| Crystal | Case | Theory | Remark | Result |
|---|---|---|---|---|
| tetrakis(dimethylamino)zirconium on the bare (0001) face of Ti | undissociated, 0.84 molecules/nm² | r2SCAN+rVV10 | may include a change of the slab's magnetic state; the slab's magnetism is unchecked; the slab's magnetism is probably much exaggerated; at best metastable, as a reacted form is lower in r2SCAN+rVV10; some Bader basins are ill defined | adsorbate charge state from Bader charge analysis (net charge, electron gain negative) -0.81 e |
| CH3CH2O adsorbed on Ir(111) precovered with 7.8 CO per nm² | 1.03 nm² cell | rev-vdW-DF2 | - | sum of net atomic Bader charges over the adsorbate -0.33 e; work function change upon adsorption, ΔΦ -0.31 eV; largest harmonic frequency of the adsorbed species 3044 cm-1 |